ordered W<sub>0.5</sub>Mo<sub>0.5</sub>S<sub>0.5</sub>Se<sub>1.5</sub> (P3m1, No. 156), (0001) plane strained biaxially by -2.25% by PBE+D3(BJ) -> hole mass (harmonic mean over directions) 1.042 m_e, energy relative to the unstrained cell 15.68 meV/atom, mean in-plane stress, positive in tension -5.942 GPa
ordered BaHf<sub>0.5</sub>Zr<sub>0.5</sub>O<sub>3</sub> (P4/mmm, No. 123), 3 GPa by vdW-DF (remark: doubtful) -> hole mass (harmonic mean over directions) 1.212 m_e
La<sub>2</sub>AlLuO<sub>6</sub> (Pm, No. 6), (001) plane strained biaxially by +1.6% by GGA-PBE (remark: doubtful) -> hole mass (harmonic mean over directions) 2.259 m_e
PbHfN<sub>2</sub> (P4/nmm, No. 129), at the lattice parameters of PbTiN<sub>2</sub> by r²SCAN -> hole mass (harmonic mean over directions) 0.262 m_e
SnCd<sub>3</sub>Zn<sub>4</sub>O<sub>8</sub> (Cm, No. 8) by RPBE -> hole mass (harmonic mean over directions) 0.995 m_e
ordered GeS<sub>0.5</sub>Se<sub>0.25</sub>Te<sub>0.25</sub> (Pm, No. 6) by r²SCAN -> hole mass (harmonic mean over directions) 0.279 m_e
CsHgAs<sub>3</sub>O<sub>6</sub> (R3, No. 146), +2% (0001) biaxial strain, out-of-plane dimension fixed by GGA-PBEsol -> hole mass (harmonic mean over directions) 0.945 m_e, energy relative to the unstrained cell 1.968 meV/atom, mean in-plane stress, positive in tension 0.984 GPa
ordered GeTe<sub>0.5</sub>Se<sub>0.5</sub>, ultrathin sheet, +2% uniaxial strain along the shortest lattice vector by DFT-LDA -> hole mass (harmonic mean over directions) 0.311 m_e
BeCd<sub>2</sub>ZnSe<sub>4</sub> (Pm, No. 6) by GGA-PBE -> hole mass (harmonic mean over directions) 0.282 m_e
ordered PbTi<sub>0.5</sub>Zr<sub>0.5</sub>O<sub>3</sub> (P4/mmm, No. 123) by DFT-LDA -> hole mass (harmonic mean over directions) 0.421 m_e
orthorhombic BaPbO<sub>3</sub>, [100] axis strained uniaxially by -1.5% by r²SCAN (remark: doubtful: the gap is so narrow that the bands may be inverted) -> hole mass (harmonic mean over directions) 0.648 m_e
GeSc4Te7 (P-3m1) by DFT-LDA -> hole mass (harmonic mean over directions) 0.438 m_e, shear modulus (Hill average) 22.55 GPa, Young's modulus (Hill average) 56.04 GPa, elastic constant C11 83.43 GPa, elastic constant C12 21.10 GPa, elastic constant C13 17.65 GPa
Cr<sub>2</sub>OSCl<sub>2</sub> (Pmm2, No. 25) by r²SCAN+rVV10 -> hole mass (harmonic mean over directions) 0.946 m_e, largest spin moment on one atom 3.068 μB
ordered In<sub>0.5</sub>GaAl<sub>0.5</sub>O<sub>3</sub> (Cm, No. 8) by revPBE+D3(BJ) (remark: doubtful) -> hole mass (harmonic mean over directions) 4.395 m_e
TiSiO4 (Pmc21) by WC (remark: doubtful) -> hole mass (harmonic mean over directions) 1.655 m_e
ordered Mg<sub>0.25</sub>Cd<sub>0.5</sub>Zn<sub>0.25</sub>Te (Cm, No. 8), [001] axis strained uniaxially by -0.5% by DFT-LDA -> hole mass (harmonic mean over directions) 0.190 m_e
In4GaAlN6 (Cm), -1.2% uniaxial strain along [100] by r²SCAN -> hole mass (harmonic mean over directions) 0.317 m_e, energy relative to the unstrained cell 1.328 meV/atom, uniaxial stress, positive in tension -2.415 GPa
pyrochlore AgTaO3 (Fd-3m) by GGA-PBE -> hole mass (harmonic mean over directions) 1.114 m_e
24R-SiC by GGA-PBE -> hole mass (harmonic mean over directions) 0.611 m_e; vs experimental value: SiC (α, hexagonal, P63mc): hole mass 1 m_e
Sn2ScTaO6 (Fm-3m) by LAK -> hole mass (harmonic mean over directions) 0.453 m_e
Ba<sub>3</sub>ReH<sub>7</sub> (P6<sub>3</sub>/mmc, No. 194) by GGA-PBE -> hole mass (harmonic mean over directions) 1.870 m_e
SnGe<sub>3</sub>HfSiN<sub>8</sub> (Pm, No. 6), [100] axis strained uniaxially by -0.75% by GGA-PBE (remark: doubtful) -> hole mass (harmonic mean over directions) 1.657 m_e
SI<sub>2</sub> (P4<sub>2</sub>/mnm, No. 136) by DFT-LDA -> hole mass (harmonic mean over directions) 0.333 m_e
Mg<sub>2</sub>ZnO<sub>3</sub> (P-3m1, No. 164), +2% (0001) biaxial strain, out-of-plane dimension fixed by BLYP (remark: doubtful) -> hole mass (harmonic mean over directions) 1.849 m_e